Calculated properties

At the r²SCAN level, GdLuO₂Te (Cmce) shows a formation energy per atom of -3.17 eV atom⁻¹. At the r2SCAN+U level, Cs5Co2O7 (P21) (remark: the magnetic order is undecided) shows a net magnetic moment μ of 0.00 μB per atom.